When the oxygen self-interstitial adjacent to hafnium substituting for yttrium in C-type yttrium sesquioxide (charge +1, on the Y site with 6 O at 2.25 to 2.33 Å, atom: O with 1 O at 1.49 Å, 1 Hf at 2.13 Å and 2 Y at 2.28 to 2.45 Å, part of the defect) is calculated with r²SCAN ΔSCF (remark: such values missed their lab check), the ΔEB(O 1s) relative to the perfect crystal is 3.23 eV, the initial-state contribution to the O 1s core-level shift relative to the perfect crystal is 3.03 eV and the final-state relaxation contribution to the O 1s BE shift from the perfect-lattice value is 0.20 eV.

We ran r²SCAN ΔSCF on an O atom (neighbours Ga at 1.83 Å (which has 4 O), Zn at 1.91 Å (3 O), Ga at 1.99 Å (5 O); 2.87 Å from the defect) at an O vacancy holding one H (charge +1; as H on metal; the missing O was bonded to 2 Ga and 1 Zn; nearest metals Ga at 2.0 Å, Ga at 2.0 Å, Zn at 2.6 Å, Ga at 3.1 Å and Ga at 3.3 Å) in amorphous Ga-Zn oxide (Ga:Zn = 5:1) (remark: not checked against measurements; a learned potential made the glass; without the cell's charged background, about 0.2 eV higher per unit of positive charge) and found that its EB(O 1s) − ⟨EB(O 1s, defect-free film)⟩ is 0.23 eV.

We ran HSE06 ΔSCF on r²SCAN geometries on the zirconium vacancy adjacent to the oxygen vacancy in zircon (ZrSiO4) (charge 0, atom: O with 1 O at 1.49 Å and 1 Si at 1.70 Å, 1.9 Å from the defect) (remark: such values missed their lab check) and found that its ΔEB(O 1s) relative to the perfect crystal is 2.15 eV.

We ran r²SCAN ΔSCF on yttrium substituting for lanthanum adjacent to germanium substituting for lanthanum in hexagonal lanthanum sesquioxide (P-3m1, trigonal) (charge +1, atom: O with 1 Ge at 1.81 Å, 1 Y at 2.28 Å and 2 La at 2.48 to 2.49 Å, 1.8 Å from the defect) (remark: such values missed their lab check) and found that its ΔEB(O 1s) relative to the same site in the perfect lattice is 1.34 eV, its O 1s core-level binding energy shift relative to the average over O sites in the perfect crystal is 1.48 eV, its O 1s initial-state CLS vs. the equivalent site in defect-free bulk is 0.92 eV and its core-hole screening component of the oxygen 1s XPS chemical shift vs. the same crystallographic site in the defect-free crystal is 0.42 eV.

When copper in an interstitial position adjacent to tin substituting for hafnium in monoclinic hafnium(IV) oxide (P2_1/c, monoclinic) (charge -1, atom: O with 2 Hf at 1.97 to 2.10 Å and 1 Sn at 2.22 Å, 2.2 Å from the defect) is calculated with PBEsol ΔSCF on r²SCAN geometries (remark: such values missed their lab check), the ΔEB(O 1s) relative to the same site in the perfect lattice is -0.76 eV and the O 1s core-level binding energy shift relative to the average over O sites in the perfect crystal is -1.00 eV.

When an O atom (bonded to 1 H at 0.98 Å, 1 Si at 1.82 Å and 1 Hf at 2.20 Å; bonded to the added H; 0.6 Å into the amorphous SiO2 from the interface) at an O vacancy with added H (charge +3; 1.4 Å into the amorphous SiO2 from the interface) in a stack of Hf0.5Zr0.5O2 (orthorhombic, (100) orientation) on SiO2 (amorphous) is calculated with HSE06 ΔSCF (remark: atoms' shifts narrowly missed their lab check; one small model of the interface; the alloy is an ordered stand-in; includes a wider rearrangement of the stack; atoms move off their sites; the passivant doesn't stay bonded at the defect), the XPS binding-energy shift of O 1s from the same atom's defect-free value is 2.15 eV.

We ran LAK ΔSCF on r²SCAN geometries on an O atom (neighbours Ga at 1.84 Å (which has 4 O), Zn at 1.90 Å (4 O), Zn at 1.92 Å (5 O)) in amorphous Ga-Zn-O with Ga:Zn = 1:1 (defect-free, melt-quenched sample 4) (remark: not checked against measurements; a learned potential made the glass) and found that its EB(O 1s) − ⟨EB(O 1s, defect-free film)⟩ is -0.02 eV.

We ran HSE06 ΔSCF on r²SCAN+rVV10 geometries on an O atom (bonded to H and O; donating an H bond to F) of intact adsorbed H2O2 on amorphous Al2O3 with 7.2 F per nm² (coverage 0.90 per nm²) (remark: not checked against measurements; one small patch, and a learned potential made the glass; the surface is metastable, as it has a lower form; a bond of the surface opens; less sure, as electrons probably drifted into a level that the hole pulls down) and found that its O 1s BE shift (ref. O bound to H and O in H2O2 gas) is 0.43 eV.